DFT results

Ge–H bond rupture in aqueous medium with F⁻ as the etching species (SiGe represented by the cluster GeH(SiH3)2–H), with 3 extra water molecules treated explicitly, 1 mol L⁻¹ etchant, direct pathway involving no adduct | r2SCAN-D4/SMD//B3LYP-D4 (remark: this method missed its lab check; the change with temperature is unreliable; ωB97M-V's barriers for Ge and SiGe are far above those from measured etch rates) | log10 of the Eyring rate per bond in s⁻¹ (80 °C, 1 mol/L of etchant): -15.1
aqueous cleavage of the Si-Si bond of Si(OSiH3)3-SiH3 (a cluster model of silicon under its native oxide) by HF, with 3 extra explicit water molecules and 1 M etchant, via an associative route | PBE0-D3(BJ)/SMD//B3LYP-D4 (remark: this method missed its lab check; the change with temperature is unreliable) | log10 of the Eyring rate per bond in s⁻¹ (80 °C, 1 mol/L of etchant): -4.3